{"formula": "Heusler DyPd2In", "xc": "a learned potential, quasi-harmonic to first order, on a structure that the potential relaxed and DFT didn't", "axial thermal expansivity (1/c)(dc/dT) at 300 K from an ML potential [ppm/°C]": 15.3}